crystal	symmetry	case	functional	formation energy E_f [eV]
Hf₈CN₇	#10	neutral Nᵢ defect, 32-atom cell, chemical potentials of the pure elements	PET-OMat-S (machine-learned potential)	2.29